{"compound": "Rb2SiF6", "space_group": "Fm-3m", "system": "(110) surface, ending in 2 F over Rb2SiF2", "method": "r2SCAN", "filled surface states above valence top [eV]": 0.42, "empty surface states below conduction bottom [eV]": 0.16, "tensile surface stress averaged over directions [N/m]": 0.1}
{"compound": "cubic potassium manganese fluoride(210)", "system": "top layer a half-occupied layer of KF, then MnF2", "method": "r²SCAN+U", "moment within spheres of topmost atoms (Mn) [μB]": 4.00}
{"compound": "Mg3ZnO4(241)", "space_group": "No. 65", "system": "top layer Mg3ZnO4, then Mg3ZnO4", "method": "r2SCAN", "filled surface states above valence top [eV]": 0.92, "empty surface states below conduction bottom [eV]": 1.25, "tensile surface stress averaged over directions [N/m]": 1.4}
{"compound": "CuScS2", "space_group": "No. 156", "system": "vanadium atom occupying a Sc lattice site", "method": "r²SCAN with HSE06 band edges", "emission width at 300 K (electron capture at charge 0) [eV]": 0.25}
{"compound": "α-Al2O3", "space_group": "R-3c", "system": "C on Al's site next to a vacancy of Al", "method": "HSE06", "remark": "C_Al–v_Al(-5) may not be converged", "metastable transition level above valence band (-5/-6) [eV]": 7.16, "metastable transition level below conduction band (-5/-6) [eV]": 0.94}
{"compound": "Ba3BAsS7(010)", "space_group": "No. 62", "system": "top layer a half-occupied layer of S, then a half-occupied layer of S and Ba3BAsS3, from the bulk band edges", "method": "r²SCAN+rVV10", "electron affinity [eV]": 4.18}
{"compound": "HZO", "space_group": "No. 7", "system": "H at an interstitial site complexed with an Y atom occupying a Hf lattice site (H_i–Y_Hf), atomically ordered alloy", "method": "PBE0", "binding energy (positive if they attract) (Y_Hf(0) + H_i(+1) → Y_Hf–H_i(+1)) [eV]": 0.07, "binding energy (positive if they attract) (Y_Hf(-1) + H_i(+1) → Y_Hf–H_i(0)) [eV]": 0.24, "binding energy (positive if they attract) (Y_Hf(-1) + H_i(-1) → Y_Hf–H_i(-2)) [eV]": 0.22}
{"compound": "LaCu2Ge2(101)", "space_group": "No. 139", "system": "top layer a half-occupied layer of La, then Cu", "method": "r2SCAN", "outer atoms move out from slab middle (La) [Å]": -0.28}
{"compound": "Sr3WO6", "space_group": "R-3", "system": "interstitial O", "method": "r²SCAN with HSE06 band edges", "zero phonon line (hole capture at charge -2) [eV]": 2.54, "relaxation energy (hole capture at charge -2) [eV]": 1.02, "mean phonon energy (hole capture at charge -2) [meV]": 42, "lower bound on the Huang Rhys factor (hole capture at charge -2)": 24.4, "classical barrier to nonradiative capture (hole capture at charge -2) [eV]": 0.56, "emission peak if radiative (hole capture at charge -2) [eV]": 1.52}
{"compound": "ordered zinc blende InGaAs2", "system": "interstitial C diffusion, 2+ charge state", "method": "HSE06", "migration barrier (within the (0 0 1) plane) [eV]": 1.05}
{"compound": "HfSeS", "space_group": "P3m1", "method": "HSE06", "theoretical layer band gap [eV]": 1.58}
{"compound": "La2Y3Si4(001)", "space_group": "No. 14", "system": "top layer a half-occupied layer of Y, then La", "method": "r2SCAN", "tensile surface stress averaged over directions [N/m]": 0.5}
{"compound": "tetragonal scheelite BiVO4", "space_group": "I41/a", "system": "Pb on Bi's site, in the growth that favours it most", "method": "r²SCAN with HSE06 band edges", "formation energy with Fermi level at valence band top (charge +1) [eV]": 0.21, "formation energy with Fermi level at valence band top (charge 0) [eV]": 1.26, "formation energy with Fermi level at valence band top (charge -1) [eV]": 2.06}
{"compound": "Mn4GaAl(1-10)", "space_group": "No. 2", "system": "top layer 2 Mn, then 2 Mn", "method": "r2SCAN", "work function [eV]": 3.97}
{"compound": "barium tungstate-II", "system": "native W interstitial (W_i)", "method": "r²SCAN with HSE06 band edges", "unpaired electrons (charge -1)": 1}
{"compound": "TiNb3S6(10-10)", "space_group": "No. 182", "system": "top layer a half-occupied layer of Nb2S4, then TiNb2S4", "method": "r2SCAN", "outer atoms move out from slab middle (Nb) [Å]": -0.39}
{"compound": "CdAl4P4Se", "space_group": "R3m", "system": "(11-20) surface, ending in CdAl4P4Se over CdAl4P4Se", "method": "r2SCAN", "surface energy [J/m2]": 0.81}
{"compound": "MgCdSn2As4", "space_group": "No. 82", "system": "Li atom occupying a Cd lattice site (LiCd), in the growth limit that most favours this defect", "method": "r²SCAN+rVV10 with HSE06 band edges", "formation energy with Fermi level at valence band top (charge 0) [eV]": 0.95, "formation energy with Fermi level at valence band top (charge -1) [eV]": 0.97}
{"compound": "Cu2HgSiTe3Se", "space_group": "Cm", "system": "(110) surface, ending in half a plane of Hg over Te, Cu and Te, from the bulk band edges", "method": "HSE06", "ionization energy [eV]": 5.03}
{"compound": "4H-germanium(10-10)", "system": "top layer Ge, then 2 Ge, from the bulk band edges", "experimental value": "Ge (diamond, Fd-3m): electron affinity = 4 eV (300 K)", "method": "HSE06", "electron affinity [eV]": 4.13}
{"compound": "Ag2SnTe2S(100)", "space_group": "No. 36", "system": "top layer Te, then Ag", "method": "r²SCAN+rVV10", "tensile surface stress averaged over directions [N/m]": 0.2}
{"compound": "Fe0.5Mn0.5B4", "space_group": "No. 58", "system": "statistically disordered mixed crystal", "method": "r2SCAN", "mean nearest neighbour distances (Fe–B) [Å]": 2.14, "mean nearest neighbour distances (Mn–B) [Å]": 2.14}
{"compound": "Zn3TeS2", "space_group": "No. 9", "system": "antisite S on the Zn sublattice (SZn), Wyck. 4a, frac. coords. 0.04 0.4 0.03, most defect-favoring growth limit", "method": "r²SCAN with HSE06 band edges", "formation energy with Fermi level at valence band top (charge +2) [eV]": 2.74, "formation energy with Fermi level at valence band top (charge +1) [eV]": 2.67, "formation energy with Fermi level at valence band top (charge 0) [eV]": 3.21, "formation energy with Fermi level at valence band top (charge -1) [eV]": 4.44, "formation energy with Fermi level at valence band top (charge -2) [eV]": 6.10}
{"compound": "Sc2GeO5(001)", "space_group": "No. 15", "system": "top layer GeO, then Sc, from the bulk band edges", "method": "r2SCAN", "ionization energy [eV]": 6.52}